DFT results

Y3Sc3RhPbSi (P-6), -3.6% biaxial strain in the (0001) plane
functional: vdW-DF3-opt2
atomic volume: 22.7 Å³/atom

B8 BaO
functional: r²SCAN+SOC
remark: doubtful
direction-averaged hole mass mh (harmonic mean): 1.009 m₀

Ti₂NbCo₆Ni₃ (R3m)
functional: DFT-PBEsol
atomic volume: 11.3 Å³/atom

Mn3In2Si (Cmmm)
functional: DFT (LDA)
density of states N(E) averaged over approximately EF ± 0.2 eV: 0.805 states/eV per atom
spin polarisation in the vicinity of the Fermi level: -45.64 %

BaZn₂Al (Cmcm)
functional: BEEF-vdW
E_form: -0.21 eV per atom

CaY2Au2AgIn3 (Amm2)
functional: HISS
density of states N(E) averaged over approximately EF ± 0.4 eV: 0.368 states/eV per atom

MnAu₄ (C2/m)
functional: MACE-MPA-0 (machine-learned potential)
remark: not the ground state
atomic volume: 17.5 Å³/atom

Ba2MnSO6 (P4/mmm)
functional: r²SCAN+rVV10
remark: not the ground state
atomic volume: 12.3 Å³/atom